compound & case & functional & remark & result \\
\hline
low-density amorphous InGaZnO$_4$ (5.53 g/cm³) & Zn atom (neighbours O at 1.93, 1.95 and 1.98 Å; H at 1.70 Å; nearest metal Ga at 3.07 Å; 1.7 Å from the defect) at an O vacancy holding two H (charge 0; as two H on metals; the missing O was bonded to 2 In and 1 Zn; nearest metals In at 2.0 Å, Zn at 2.1 Å, In at 2.1 Å, Zn at 3.6 Å and Zn at 3.6 Å) & r²SCAN ΔSCF & not checked against measurements; a learned potential made the glass & core-level Zn 2p binding-energy shift (relative to its element's mean in the defect-free film) 0.06 eV \\
a-HfO$_2$ on a-InGaZnO$_4$ & Zn atom (bonded to 4 O at 1.89 to 2.14 Å; 2.4 Å from the defect's centre; 6.8 Å into the amorphous InGaZnO4 from the interface) at an O vacancy (charge +2; 6.5 Å into the amorphous InGaZnO4 from the interface) in a stack & PBEsol ΔSCF on HSE06 geometries & atoms' shifts narrowly missed their lab check; one small model of the interface & core-level Zn 2p binding-energy shift (relative to the mean line inside the amorphous InGaZnO4 without the defect) 0.86 eV; initial-state part of the Zn 2p shift (relative to the mean line inside the amorphous InGaZnO4 without the defect) 1.01 eV; final-state (screening) part of the Zn 2p shift (relative to the mean line inside the amorphous InGaZnO4 without the defect) -0.15 eV \\